First-principles data

Q: What does hybrid DFT (HSE06) give for La1 O6 Sr2 Ta1 (No. 148)?
A: The calculated lowest direct band-gap energy E_dir is 5.468 eV, the Hill-averaged shear modulus GH is 52.00 GPa, the isotropic Young's modulus in the Voigt–Reuss–Hill (VRH) scheme is 137.8 GPa, the single-crystal elastic constant C11 is 234.4 GPa, the single-crystal elastic constant C12 is 110.9 GPa and the single-crystal elastic constant C13 is 75.98 GPa.

Task: estimate the DFT (r2SCAN) result for Ag1 Ca2 Cl6 Li1 (No. 146).
Answer: average electron effective mass 0.53 m_0

Task: estimate the DFT (r2SCAN) result for Ca1 Cu2 Sn2 (No. 129).
Answer: density 6.412 g/cm^3, mean nearest-neighbour (NN) spacing 2.731 angstrom, a-axis lattice constant 4.367 angstrom, c-axis length 10.99 angstrom and smallest separation between any tin atom and another atom 2.538 angstrom

Q: What does hybrid DFT (HSE06) give for Bi1 Cu3 S4 (No. 215)?
A: The electronic density of states near the Fermi level (within about 0.2 eV) is 0.237 states/eV per atom.